Computed values

| Crystal | Symmetry | Case | Method | Remark | Result |
|---|---|---|---|---|---|
| BeHg2Te3 | Cmc21 | - | r²SCAN+rVV10 shifted to the HSE06 gap | - | refractive index for 589 nm light polarised parallel to the a-axis 3.70; refractive index at 589 nm for light polarized along b 3.71; index of refraction along c at a wavelength of 589 nm 3.54 |
| InAg4F8 | R-3m | - | r2SCAN | - | E_form -1.60 eV/atom |
| PtVZr2 | P4/mmm | - | r2SCAN | - | E_form -0.57 eV/atom |
| CoSbSe | P213 | - | r2SCAN | - | energy spacing of the two uppermost valence bands 0.24 eV |
| SnNiY | P-62m | - | r2SCAN | metallic, and in good metals electrons carry most of the heat | B/G ratio 1.73; compressional wave velocity 4.92 km s⁻¹; S-wave velocity VS 2.81 km s⁻¹; mean sound speed 3.12 km s⁻¹; θD 344 K; minimum lattice thermal conductivity 0.80 W/(m·K) |
| ordered Ta0.5Nb0.5W | F-43m | - | r2SCAN | - | calculated VBM–CBM gap 0.00 eV |
| Sr3Li4As4 | Immm | - | HSE06 | - | calculated VBM–CBM gap 0.29 eV |
| SrRh2SnSb | P4/nmm | 119Sn Mössbauer spectrum | r2SCAN | - | isomer shift at Sn nuclei (CaSnO3 or SnO2 standard) 1.74 mm/s; quadrupole splitting (QS) at the Sn site 0.54 mm/s; electric field gradient Vzz at Sn -6.53 ×10²¹ V/m²; EFG asymmetry parameter η at the Sn site 0.00 |
| Mn2Ba3S7 | I4/mmm | - | r2SCAN | - | spontaneous magnetization 0.25 T; spin polarization at EF 48 % |
| GdAgRb2Cl6 | Fm-3m | - | r²SCAN+rVV10 | - | electric field gradient Vzz at Rb 0.00 ×10²¹ V/m²; electric field gradient Vzz at Ag 0.00 ×10²¹ V/m²; electric field gradient Vzz at Gd 0.00 ×10²¹ V/m²; electric field gradient Vzz at Cl 4.63 ×10²¹ V/m²; EFG asymmetry parameter η at the Cl site 0.00; Cl NQCC (absolute value) 9.14 MHz |
| Co3Sn2S2 | R-3m | - | r2SCAN | - | Co 3d partial density of states at the Fermi level per eV per Co atom 0.39; Sn 5s partial density of states at the Fermi level per eV per Sn atom 0.068; Sn 5p partial density of states at the Fermi level per eV per Sn atom 0.064; S 3p partial density of states at the Fermi level per eV per S atom 0.13 |
| BaMnP2O8 | P-3 | - | r²SCAN+U | - | Mn magnetic moment 2.60 μB |
| CrIn2GeSe6 | C2/c | - | r²SCAN+rVV10 shifted to the HSE06 gap | - | refractive index n (λ → ∞) 3.80; optical dielectric constant 14.4; refractive index n (λ = 589 nm) 3.54; long-wavelength birefringence 0.442; birefringence Δn at 589 nm 0.514; direct optical absorption onset E_onset at 1 μm⁻¹ 0.49 eV |
| C10H14MnO12 | C2/c | - | r²SCAN+U+rVV10 | - | electric field gradient Vzz at Mn -1.66 ×10²¹ V/m²; EFG asymmetry parameter η at the Mn site 0.12; Mn NQCC (absolute value) 13.2 MHz; highest ν_NQR(Mn) 3.96 MHz |
| Cu5BaSi2 | Immm | - | r2SCAN | - | Im ε_inter at ħω = 3 eV 11; Im ε_inter at ħω = 5 eV 6.0 |
| Ga2CuMgSr | Imm2 | - | r2SCAN | - | E_form -0.33 eV/atom |